{"formula": "K2CaTa2O7", "sg": "I4/mmm", "xc": "HSE06", "remark": "doubtful: it includes the strain energy of another functional's geometry", "energy of formation [eV/atom]": -2.83}
{"formula": "trigonal ZnPd2Mg6", "sg": "P-3m1", "xc": "r²SCAN", "energy of formation [eV/atom]": -0.35}
{"formula": "Sc2Pd2Zn", "sg": "Immm", "xc": "MACE-MPA-0 (machine-learned potential)", "energy of formation [eV/atom]": -0.73}
{"formula": "In3TiRh4", "sg": "P4/mmm", "xc": "RPA@r2SCAN", "energy of formation [eV/atom]": -0.62}
{"formula": "triclinic WMo3S4Se4", "sg": "P1", "xc": "rVV10", "energy of formation [eV/atom]": -0.76}
{"formula": "trigonal Bi2Ni2LaMg", "sg": "P-3m1", "xc": "SevenNet-0 (machine-learned potential)", "remark": "doubtful: it relaxed to a cell whose proportions differ from the given one's by over 8%", "energy of formation [eV/atom]": -0.40}
{"formula": "triclinic AgYNa2IBr5", "sg": "P1", "xc": "MACE-MPA-0 (machine-learned potential)", "energy of formation [eV/atom]": -1.56}
{"formula": "tetragonal CuIr2W", "sg": "I4/mmm", "xc": "r²SCAN", "energy of formation [eV/atom]": -0.19}